{"compound": "aqueous cleavage of the Ge-Ge bond of GeH2(GeH3)-GeH3 (a cluster model of germanium) by acid hydrolysis with H3O⁺", "system": "3 further explicit waters, etchant at 1 mol/L, direct path with no adduct", "method": "LC-ωPBE-D3(BJ)/SMD//B3LYP-D4", "remark": "this method missed its lab check", "G(reactant complex) − G(separated reactants) at 25 °C [kJ mol⁻¹]": 31.2, "Gibbs free energy of the transition state (Ge–O formation, Ge–Ge cleavage and 2 H transfers) relative to the separated reactants at 25 °C [kJ mol⁻¹]": 201.2, "Gibbs free energy change from the separated reactants to the product complex at 25 °C [kJ mol⁻¹]": 51.1}
{"compound": "unpassivated clean InN(10-10) surface", "system": "neutral Ga atom on In's site, 1.61 nm² cell", "method": "HSE06-D3(BJ)//r2SCAN+rVV10", "remark": "r2SCAN+rVV10 missed its lab check", "segregation energy, 6th atomic layer → first (top) atomic layer (negative = favourable) [eV]": -0.27, "E_seg (layer 6 → layer 2), negative if favorable [eV]": -0.23, "segregation energy from the sixth atomic layer to the third atomic layer, negative if favourable [eV]": -0.01, "ΔE_seg (L6 → L4), <0 favourable [eV]": -0.03}
{"compound": "Al(CH3)3Cl_ads + WOCl3_ads → Al(CH3)2Cl_ads + WO(CH3)Cl3_ads over W(110)", "method": "rev-vdW-DF2", "remark": "this method missed its lab check; a bond is so stretched that an adsorbate may be little more than its pieces; the barrier may be far too high, as the path may not begin at the reactant's lowest pose; only an estimate, as no saddle converged; further bonds break past the saddle", "Ea relative to separately adsorbed reactants [eV]": 3.07}
{"compound": "EtCpH on Ru(0001)", "system": "EtCpH: 1-ethylcyclopentadiene", "method": "rev-vdW-DF2", "smallest bond length between C of the adsorbate and Ru of the surface [angstrom]": 2.17, "smallest bond length between H of the adsorbate and Ru of the surface [angstrom]": 2.00, "d_max(C-C) within the adsorbate [angstrom]": 1.53, "adsorbate C–H bond length [angstrom]": 1.15}
{"compound": "polar o-HfO2 with 6.25% of the cations replaced by Si", "system": "clamped to the polar phase's (111) plane at +2% biaxial strain, in its own lowest orientation, one quasi-random Hf30Si2O64 cell", "method": "DFT (LDA)", "remark": "not checked against measurements; the polar phase is strongly distorted; the best-oriented polar phase is strongly distorted", "relative energy with respect to the ferroelectric Pca2_1 film [meV per formula unit]": 0.0}
{"compound": "gas-phase dissociative electron attachment e⁻ + Ir(allyl)2 → Ir(allyl) + allyl⁻", "method": "r2SCAN-D4//ωB97X-D3(BJ)", "remark": "not checked against measurements", "minimum energy thermochemically required for the reaction at 0 K [eV]": 3.29}
{"compound": "amorphous InGaZnO4 (cooled at 3 K/ps)", "system": "In atom (bonded to 5 O; 3.61 Å from the defect) at an O vacancy holding one H (charge -1; as H on metal; the missing O was bonded to 1 In, 1 Ga and 1 Zn; nearest metals In at 1.7 Å, Ga at 1.8 Å, Zn at 2.1 Å, Zn at 2.8 Å and Ga at 3.1 Å)", "method": "DFT-r2SCAN", "remark": "such values missed their lab check, which had only other elements; a learned potential made the glass; metals trap two of the electrons, and in HSE06 such forms are almost never as stable as charge +1", "QCC C_Q for In-115 [MHz]": 418, "quadrupolar asymmetry parameter ηQ": 0.23}
{"compound": "magnesium fluoride (MgF2)", "space_group": "P4_2/mnm", "system": "cleavage along the (100) plane, rutile-type structure, cut between atomic planes 0.49 Å apart, with F outermost on both sides", "method": "DFT-r2SCAN", "decohesion energy without relaxation at a separation of 0.15 Å beyond the equilibrium interplanar spacing [J m⁻²]": 0.081, "decohesion energy without relaxation at a separation of 0.3 Å beyond the equilibrium interplanar spacing [J m⁻²]": 0.271, "decohesion energy without relaxation at a separation of 0.45 Å beyond the equilibrium interplanar spacing [J m⁻²]": 0.511, "decohesion energy without relaxation at a separation of 0.49 Å beyond the equilibrium interplanar spacing [J m⁻²]": 0.577, "decohesion energy without relaxation at a separation of 0.6 Å beyond the equilibrium interplanar spacing [J m⁻²]": 0.760, "decohesion energy without relaxation at a separation of 0.8 Å beyond the equilibrium interplanar spacing [J m⁻²]": 1.069}
{"compound": "oxygen vacancy (V_O) close to the interface between amorphous SiO2 and amorphous InGaZnO4", "system": "4.1 Å into the amorphous SiO2 from interface 1, at a site bonded to 2 Si, Fermi level at the VBM of amorphous InGaZnO4, against O2 molecules", "method": "HISS", "remark": "one site in one model; not converged with the cell's size; not checked against measurements", "defect formation energy E_f for q = +2 [eV]": -1.17, "defect formation energy E_f for q = +1 [eV]": 2.63}
{"compound": "alpha-quartz SiO2", "space_group": "P3221", "system": "C on Si's site next to interstitial H, charge 0, spin 1/2, about C1 symmetry, nucleus: C with 3 O at 1.33 to 1.38 Å, part of the defect and with the most spin", "method": "DFT-HSE06", "remark": "this charge is never the stable one", "¹³C isotropic hyperfine parameter a_iso [MHz]": 478, "b(¹³C) (where A∥ = a + 2b) [MHz]": 71.0, "local spin population from Voronoi analysis [electrons]": 0.671, "net s-electron spin within the atom's projector augmented-wave sphere [electrons]": 0.073, "integrated p spin density inside the atomic PAW sphere [electrons]": 0.348}
{"compound": "Si(100)-(2×1), with one H on each dimer atom", "system": "C atom (in CH3O; bonded to 3 H and O) of reacted HCHO (turned into CH3O (with H from the slab, on Si)), coverage 0.85 per nm²", "method": "HSE06 ΔSCF on r2SCAN+rVV10 geometries", "remark": "other products may be lower", "C 1s core-electron binding energy (CEBE) from the adsorbate-free substrate's vacuum level on a scale anchored to one measured line [eV]": 290.90}
{"compound": "polar orthorhombic (Pca21) Hf0.5Zr0.5O2 with Sc on 6.25% of the cation sites and compensating vacancies on 1.56% of the O sites", "system": "clamped to the polar phase's (111) plane at +3% biaxial strain, in its own lowest orientation, one quasi-random Hf15Zr15Sc2O63 cell", "method": "HSE06 on r2SCAN+rVV10 geometries", "remark": "not checked against measurements", "calculated band gap (counting any defect levels) [eV]": 5.11}
{"compound": "non-crystalline In–Ga–Zn oxide with [In]:[Ga]:[Zn] = 10:1:1", "system": "In atom (with a share of the trapped electrons; neighbours O at 2.10, 2.19, 2.29 and 2.38 Å; nearest metal Ga at 3.05 Å; 4.1 Å from the defect) at interstitial H (charge -1; as a hydroxyl; nearest metals Zn at 2.3 Å, Ga at 2.4 Å, In at 2.6 Å, In at 2.6 Å and In at 2.9 Å)", "method": "DFT-r2SCAN", "remark": "such values missed their lab check, which had only other elements; a learned potential made the glass; it may ionize in a larger cell; metals trap two of the electrons, and in HSE06 such forms are almost never as stable as charge +1; includes a lasting rearrangement of the glass; the sign means little, as η is near 1", "QCC C_Q for In-115 [MHz]": 317, "quadrupolar asymmetry parameter ηQ": 0.86}
{"compound": "copper (Cu)", "space_group": "Fm-3m", "system": "N interstitial (N_i), under 1 bar each of NH3 and H2, if no compound forms", "method": "RPBE on rescaled r2SCAN geometries", "remark": "the same calculation in r2SCAN missed its lab check on heats of solution", "log₁₀ ceq (dissolved N atoms per host atom, T = 100 °C)": -37.4, "log₁₀ ceq (dissolved N atoms per host atom, T = 400 °C)": -20.2, "log₁₀ ceq (dissolved N atoms per host atom, T = 800 °C)": -12.0}
{"compound": "H/Ge(001)-(2×1)", "system": "neutral P atom on Ge's site, 1.28 nm² cell", "method": "RPBE//r2SCAN+rVV10", "remark": "r2SCAN+rVV10 missed its lab check", "segregation energy from layer 9 to layer 6, negative if favorable [eV]": -0.03, "segregation energy from the ninth atomic layer to the top atomic layer, with that site's H gone to the gas as ½ H2 (negative if favourable) [eV]": -0.82}
{"compound": "vacancy of Te beside a vacancy of Te across the layer in free-standing monolayer 2H-WTe2", "method": "dielectric-dependent range-separated hybrid r2SCAN", "remark": "the defect holds the carrier little better than the perfect sheet does; such values missed their lab check", "double acceptor level (-2/-1) above Ev [eV]": 2.03, "double acceptor level (-2/-1) below Ec [eV]": -0.13, "(-1/-2) transition level referenced to vacuum [eV]": -3.17}